Simulation summary

Within PBE, Ba2SnO4 [Pbam] is found to have a mean electron mass of 0.39 m_e. Li4NaAg3S4 [P-43m] was studied in PBE, where its mean electron mass equals 0.20 m_e. A two-dimensional (2D) nanosheet of S2 Se3 Sn3 Te1 was studied in PBEsol (remark: doubtful), where its mean electron mass equals 0.30 m_e. Within PBEsol, monoclinic ordered Mg0.25Zn0.5Cd0.25O [Pm, No. 6] is found to have a mean electron mass of 0.16 m_e.